Simulation summary

At the r2SCAN level, tetragonal GaPtO4 in #109 shows a bulk over shear modulus of 2.55, a longitudinal sound speed of 6.37 km/s, a transverse sound speed of 3.24 km/s, a mean sound speed of 3.63 km/s, a Debye temperature of 494 K and a minimum lattice thermal conductivity of 1.5 W/(m K). According to r2SCAN, La2AuN in Cmcm (remark: metallic, and in good metals electrons carry most of the heat) has a bulk over shear modulus of 2.71, a longitudinal sound speed of 3.75 km/s, a transverse sound speed of 1.87 km/s, a mean sound speed of 2.09 km/s, a Debye temperature of 221 K and a minimum lattice thermal conductivity of 0.52 W/(m K). At the r2SCAN+U level, AgCuCrF6 in C2/c shows a bulk over shear modulus of 3.06, a longitudinal sound speed of 4.00 km/s, a transverse sound speed of 1.91 km/s, a mean sound speed of 2.15 km/s, a Debye temperature of 267 K and a minimum lattice thermal conductivity of 0.76 W/(m K). At the r2SCAN+rVV10 level, tetragonal MgCu2SiTe4 in #121 shows a bulk over shear modulus of 2.45, a longitudinal sound speed of 4.03 km/s, a transverse sound speed of 2.07 km/s, a mean sound speed of 2.32 km/s, a Debye temperature of 229 K and a minimum lattice thermal conductivity of 0.50 W/(m K). According to r2SCAN, monoclinic ZnCu5Ni in #8 (remark: metallic, and in good metals electrons carry most of the heat) has a bulk over shear modulus of 2.84, a longitudinal sound speed of 5.14 km/s, a transverse sound speed of 2.52 km/s, a mean sound speed of 2.83 km/s, a Debye temperature of 373 K and a minimum lattice thermal conductivity of 1.1 W/(m K). According to r2SCAN, orthorhombic V2KSbO8 in #62 has a bulk over shear modulus of 1.41, a longitudinal sound speed of 4.42 km/s, a transverse sound speed of 2.67 km/s, a mean sound speed of 2.95 km/s, a Debye temperature of 358 K and a minimum lattice thermal conductivity of 0.90 W/(m K). According to r2SCAN+rVV10, orthorhombic BaCuCmTe3 in #63 has a bulk over shear modulus of 2.14, a longitudinal sound speed of 3.00 km/s, a transverse sound speed of 1.61 km/s, a mean sound speed of 1.80 km/s, a Debye temperature of 169 K and a minimum lattice thermal conductivity of 0.35 W/(m K). At the r2SCAN+rVV10 level, rhombohedral Cd4RbAs3 in #166 shows a bulk over shear modulus of 1.91, a longitudinal sound speed of 3.46 km/s, a transverse sound speed of 1.92 km/s, a mean sound speed of 2.14 km/s, a Debye temperature of 213 K and a minimum lattice thermal conductivity of 0.45 W/(m K). According to r2SCAN, hexagonal Al3Au2IrZr3 in #189 (remark: metallic, and in good metals electrons carry most of the heat) has a bulk over shear modulus of 2.06, a longitudinal sound speed of 5.13 km/s, a transverse sound speed of 2.79 km/s, a mean sound speed of 3.11 km/s, a Debye temperature of 352 K and a minimum lattice thermal conductivity of 0.86 W/(m K). According to r2SCAN, triclinic TiI4O12 in #2 has a bulk over shear modulus of 1.79, a longitudinal sound speed of 3.17 km/s, a transverse sound speed of 1.79 km/s, a mean sound speed of 1.99 km/s, a Debye temperature of 239 K and a minimum lattice thermal conductivity of 0.61 W/(m K). According to r2SCAN, trigonal Ni2YLaSi2 in #164 (remark: metallic, and in good metals electrons carry most of the heat) has a bulk over shear modulus of 2.65, a longitudinal sound speed of 5.21 km/s, a transverse sound speed of 2.61 km/s, a mean sound speed of 2.93 km/s, a Debye temperature of 325 K and a minimum lattice thermal conductivity of 0.81 W/(m K). At the r2SCAN+rVV10 level, trigonal ordered W0.25Mo0.75SeS in #156 shows a bulk over shear modulus of 1.43, a longitudinal sound speed of 4.01 km/s, a transverse sound speed of 2.41 km/s, a mean sound speed of 2.67 km/s, a Debye temperature of 296 K and a minimum lattice thermal conductivity of 0.68 W/(m K). At the r2SCAN+rVV10 level, monoclinic AlRbS3 in #9 shows a bulk over shear modulus of 2.79, a longitudinal sound speed of 3.35 km/s, a transverse sound speed of 1.65 km/s, a mean sound speed of 1.85 km/s, a Debye temperature of 184 K and a minimum lattice thermal conductivity of 0.41 W/(m K). At the r2SCAN level, AgCu2GeF8 in P-1 shows a bulk over shear modulus of 2.58, a longitudinal sound speed of 3.54 km/s, a transverse sound speed of 1.79 km/s, a mean sound speed of 2.01 km/s, a Debye temperature of 255 K and a minimum lattice thermal conductivity of 0.72 W/(m K). At the r2SCAN level, ErCuS2 in Pnma shows a bulk over shear modulus of 2.30, a longitudinal sound speed of 4.58 km/s, a transverse sound speed of 2.40 km/s, a mean sound speed of 2.69 km/s, a Debye temperature of 294 K and a minimum lattice thermal conductivity of 0.70 W/(m K). According to r2SCAN, orthorhombic AgYBaS3 in #63 has a bulk over shear modulus of 1.92, a longitudinal sound speed of 4.37 km/s, a transverse sound speed of 2.42 km/s, a mean sound speed of 2.70 km/s, a Debye temperature of 277 K and a minimum lattice thermal conductivity of 0.61 W/(m K).